trigonal RbLiAg2Te2 (#164) | PET-MAD-S 1.6 (machine-learned potential) | ΔEf -0.71 eV/atom